Calculated properties

OH-terminated amorphous InGaZnO₄ (6.9 OH nm⁻²), band of the bend of OH bonded to two Zn (mixed with the twist of SiH2 bonded to two O; torsion of OH bonded to Si; the higher in wavenumber of 2 such; one mode per cell) at the reacting site after the step O-SiH3* + H2O → O-SiH2(OH)* + H2 (earlier: SiH3(NiPr2) binds at O-H and loses NiPr2 as HNiPr2), lateral cell size 1.2 nm² by rev-vdW-DF2 (remark: not checked against measurements; one small patch, and a learned potential made the glass; the product may have lower forms) → IIR per cell (E ⊥ surface) 8.7 km/mol
HfZrO₄ (Pc, #7), Al substitutional on Zr, net spin moment: 1 μB for charge 0, 0 μB for charge -1 by DFT-HSE06 (remark: the same atoms are lower as another defect; from an extrapolated curve; such values missed their lab check) → lattice relaxation energy in charge state 0, starting from the relaxed structure of charge state -1 1.29 eV, HR factor, q = 0, starting at the q = -1 geometry 38
the reaction CH3Cl* → CH3* + Cl* on Al/Cu-terminated θ-CuAl2(101) by rev-vdW-DF2 (remark: not checked against measurements) → ΔE_rxn (species adsorbed separately) -1.83 eV
amorphous InGaO_x (In/Ga = 2/1), O atom (neighbours Ga at 1.98 Å (which has 5 O), In at 2.14 Å (5 O), In at 2.18 Å (6 O), In at 2.27 Å (6 O)), non-defective cell, melt-quench realization 8 by LAK ΔSCF on r²SCAN geometries (remark: not checked against measurements; a learned potential made the glass) → ΔEB(O 1s) with respect to the pristine-film O average -0.20 eV
the reaction Ta(CH3)3Cl2* → Ta(CH2)(CH3)2Cl2* + H* on Al-terminated Al3Ta(110) precovered with 17.2 H per nm², 1.4 nm² cell by harmonic transition-state theory on RPBE//rev-vdW-DF2 (remark: the surface itself rearranges; the layer rearranges into a higher form than its reference, and a lower one may exist; the search may have missed a lower arrangement of the layer; may include a further rebuilding of the surface; a lower path may have been missed; may be too fast, as any rise to the separated fragments isn't counted) → log10 of the reactive uptake coefficient at 300 °C, excluding site blocking by the layer -26.2
the third transition state in the aqueous cleavage of the Si-Si bond of Si(OH)3-Si(OH)3 (a cluster model of silicon) by HF2⁻, 3 further explicit waters, etchant at 1 mol/L, associative path; at this point: H transfer by B3LYP-D4/C-PCM → Si–Si distance to the leaving group 3.896 angstrom, absolute value of the imaginary frequency 971 cm-1
the gas-phase protolysis RuOF4 + CH3OH → RuO(CH3O)F3 + HF by ωB97X-D3(BJ) → length of the newly formed Ru–O bond in the first product 1.83 angstrom, MBO of the newly formed Ru–O bond in product 1 1.01, net atomic charge of Ru in the first product by Hirshfeld partitioning 0.95 e, length of the newly formed H–F bond in the second product 0.93 angstrom, second-product Mayer bond order for the newly created H–F bond 0.97
In₂O₃ (amorphous), In atom (bonded to 4 O; to 5 O without the defect; 2.51 Å from the defect) at an O vacancy (charge +2; the missing O was bonded to 4 In; nearest metals In at 2.3 Å, In at 2.5 Å, In at 2.5 Å, In at 2.7 Å and In at 3.7 Å) by HSE06 on r²SCAN geometries (remark: such values missed their lab check, which had only other elements; a learned potential made the glass) → ¹¹⁵In quadrupolar coupling constant C_Q -198 MHz
bare Al(111), ordered monolayer of the amine C12H27N (R-NH2 → RNH2*, R = dodecyl), 4.84 molecules per nm², 1 per cell by r²SCAN+rVV10 on rev-vdW-DF2 geometries (remark: not checked against measurements) → bare-substrate work function 4.21 eV
amorphous InZnO_x (In/Zn = 2/1), O atom (bonded to 2 In and 2 Zn at 2.01 to 2.13 Å), non-defective cell, melt-quench realization 6 by LAK on r²SCAN geometries (remark: such values missed their lab check; a learned potential made the glass) → ¹⁷O quadrupole coupling C_Q (eQV_zz/h) -2.07 MHz
adsorbed Cl atom on the Si-terminated (110) surface of Mo₃Si carrying 17.7 preadsorbed Si per nm², simulation cell of 1.35 nm² in the surface plane by r²SCAN+rVV10//rev-vdW-DF2 (remark: the same calculation in rev-vdW-DF2 missed its lab check on clean surfaces; the search may have missed a lower arrangement of the layer) → binding energy to the surface (negative if bound) -3.64 eV, shift in adsorption energy vs. the clean surface (positive if weaker) -0.29 eV
reaction Ru(C6H6)(chd)* → Ru(chd)* + C6H6* on Ru(0001) precovered with 7.5 CO per nm², 1.59 nm² cell, chd: 1,3-cyclohexadiene by RPBE//rev-vdW-DF2 (remark: the path may rise further; only an estimate, as no saddle converged; the reactant is unbound in this method, so this means little) → ETS − EIS, with the adsorbed reactant as initial state 1.05 eV